DFT results

Formula; Theory; Remark; Reaction energy relative to isolated adsorbed species, without coadsorbate interactions [eV]
CH₃NC(CH₃)O* → CH₃C(O)NCH₂* + H* on Ru(101̄5); r2SCAN+rVV10//rev-vdW-DF2; not checked against measurements; -0.06
the reaction CHCHO* → CHCO* + H* on Mo(111); optB88-vdW//rev-vdW-DF2; not checked against measurements; -0.28